First-principles data

We ran r2SCAN+rVV10 on a surface Ti atom (bonded to H and 9 Ti; 0.1 Å below the adsorbate-free surface's top heavy atom) beside reacted EtOH (split into C2H5O (on Ti) and H (on Ti)) on Ti(0001) (clean surface) (coverage = 0.84/nm2) (remark: other products may be lower) and found that its length of the Ti–H bond is 1.84 Å, its shortest Ti–Ti bond is 2.75 Å and its max. Ti-Ti bond distance is 2.93 Å.
When a surface Ti atom (bonded to H and 7 Si, and to Si of the adsorbate; level with the adsorbate-free surface's top heavy atom) beside intact adsorbed SiH2(NHtBu)2 on clean C54-TiSi2(001) slab (coverage = 0.64/nm2) is calculated with r2SCAN+rVV10 (remark: the thin slab distorts; the surface is metastable, as it has a lower form; at best metastable, as a reacted form is lower), the length of the Ti–H bond is 1.91 Å, the shortest Ti-Si bond distance is 2.57 Å, the maximum bond distance r_max(Ti–Si) is 2.94 Å and the substrate–adsorbate bond distance d(Ti–Si) is 3.06 Å.